First-principles data

| Formula | Space group | Theory | Bulk modulus K [GPa] | experiment |
|---|---|---|---|---|
| SiO2 | C2221 | r2SCAN | 20 | SiO2 (amorphous, fused silica): bulk modulus 37 GPa (approximate value) |
| BaSr$_2$SiO$_5$ | I4/mcm | r2SCAN | 94 | - |
| CsHgI$_3$ | P2$_1$/c | r2SCAN+rVV10 | 11 | - |
| HfNbNi4Si4 | P4/mmm | r2SCAN | 198 | - |
| CdCo$_2$F$_6$ | Immm | r2SCAN+rVV10 | 135 | - |
| WRuB$_2$ | Imm2 | r2SCAN | 317 | - |
| hexagonal sodium bismuthide | P6$_3$/mmc | r2SCAN+rVV10 | 20 | - |
| iron(III) tellurite | P6$_3$/m | r2SCAN+U | 30 | - |
| ZnMn$_3$O$_4$ | P2$_1$ | r2SCAN | 123 | - |
| TaCoGe | Pnma | r2SCAN | 233 | - |
| YNi$_2$Ge$_2$ | I4/mmm | r2SCAN | 130 | - |
| Y$_3$C$_4$S | Immm | r2SCAN | 115 | - |